DFT results

According to r2SCAN+rVV10, the reaction Ta-O + H2O → Ta-OH + H-O of one molecule with one Ta-O bond in Ta₂O₅ in the amorphous state (at the transition state for one representative 2.05 Å Ta–O bond, attacked Ta coordinated by 6 O, leaving O by 3 Ta at 108° and 124° to that bond) (remark: a learned potential made the glass; other bonds change too; the attacked bond doesn't fully break; a higher saddle may lie on the way) has a d(Ta–O) between the attacked and leaving atoms of 2.36 Å, a d(Ta–O) between the attacked atom and the O from the molecule of 2.58 Å, a r(O_mol···H_transferred) of 1.37 Å and an O(leaving)–H(transferred) distance of 1.07 Å.